DFT results

crystal, system, functional, remark, result
reaction Ru(dmpd)* → Ru* + dmpd* on Ru(10-15), "dmpd: 2,4-dimethylpentadienyl", rev-vdW-DF2, this method puts whole depositions too far uphill, "reaction energy E_rxn, non-interacting separate adsorbates -0.26 eV"
CCHC(C)O* + O* → CCC(C)O* + OH* on Mo(321), -, rev-vdW-DF2, not checked against measurements, "reaction energy E_rxn, non-interacting separate adsorbates 0.83 eV"
a-SiO2 slab with 4.1 surface OH per nm², "reaction O-H* + Hf(NMe2)4 → O-Hf(NMe2)3* + HNMe2 (Hf(NMe2)4 = tetrakis(dimethylamido)hafnium) at a full inhibitor layer of 1,2,4-triazole (bound by triazole + OH* → C2H2N3* + H2O; 3.4 per nm²), 1.45 nm² cell", HSE06-D3(BJ)//r2SCAN+rVV10, not checked against measurements; one patch of a glass that a learned potential made; other bonds change too; the slab has a lower form, ΔE_rxn (separated reactants → adsorbed products) -1.93 eV; reaction energy from the separated reactants to the separated products -1.49 eV
CCHCHCHCHC* → CCHCHCHCC* + H* on Ir(111), -, optB88-vdW//rev-vdW-DF2, not checked against measurements, "reaction energy E_rxn, non-interacting separate adsorbates 0.34 eV"